Calculated properties

Task: estimate the transition-state theory on HSE06-D3(BJ)//r2SCAN+rVV10 result for the etch step (*O)2SiF2 + HCl(g) → (*O)SiClF2 + *OH (HCl breaking the Si-O back bond; once the site has reacted with 1 HF) on F-terminated α-cristobalite SiO2(101) (4.9 F nm⁻²) (in-plane cell area of 1.63 nm²) (remark: r2SCAN+rVV10 missed its lab check on barriers).
Answer: log10 of the elementary-step rate per free surface site in s⁻¹ from the gas at p = 1 Torr and T = 25 °C -19.1, log10 of the elementary-step rate per free surface site in s⁻¹ from the gas at p = 1 Torr and T = 250 °C -9.9, log10 of the elementary-step rate per free surface site in s⁻¹ from the gas at p = 1 Torr and T = 600 °C -5.0, log10 of the elementary-step rate constant in s⁻¹ from the adsorbed state at T = 25 °C -13.4 and log10 of the elementary-step rate constant in s⁻¹ from the adsorbed state at T = 250 °C -3.2

Task: estimate the transition-state theory on ωB97M-V//r2SCAN+rVV10 result for the reaction SiCl2(g) + H* → SiHCl2* (insertion in a surface bond) at a surface Si atom at a step's edge on H-covered Si(001)-2×1 with unrebonded SB steps (4.73 nm² cell) (remark: not checked against measurements).
Answer: common logarithm of the barrier-crossing frequency per free site, in s⁻¹, from the gas at 1 Torr and 400 °C -2.3, common logarithm of the barrier-crossing frequency per free site, in s⁻¹, from the gas at 1 Torr and 600 °C -1.5, common logarithm of the barrier-crossing frequency per free site, in s⁻¹, from the gas at 1 Torr and 800 °C -0.9, common logarithm of the barrier-crossing frequency per free site, in s⁻¹, from the gas at 1 Torr and 1000 °C -0.5, log10 k_ads→TS (k in s⁻¹) at 400 °C 6.1 and log10 k_ads→TS (k in s⁻¹) at 600 °C 7.5